Simulation summary

gaseous Zn(NEtMe)2, name: bis(ethylmethylamido)zinc by binary-encounter-Bethe (BEB) theory on G0W0 levels//ωB97X-D3(BJ) (remark: not checked against measurements) → total ionization cross section at an incident electron energy of 50 eV 24.1 Å², total ionization cross section at an incident electron energy of 70 eV 25.7 Å², total ionization cross section at an incident electron energy of 100 eV 25.3 Å², total ionization cross section at an incident electron energy of 200 eV 20.7 Å², total ionization cross section at an incident electron energy of 500 eV 12.6 Å², total ionization cross section at an incident electron energy of 1000 eV 7.80 Å²